With r2SCAN+SOC, we obtain for electron transport in SrBaNF (#160) a Seebeck coefficient (1e+18 cm⁻³ doping, 600 K) of -648 μV/K, a Seebeck coefficient (1e+19 cm⁻³ doping, 600 K) of -451 μV/K, a Seebeck coefficient (1e+20 cm⁻³ doping, 600 K) of -264 μV/K and a Seebeck coefficient (1e+21 cm⁻³ doping, 600 K) of -108 μV/K.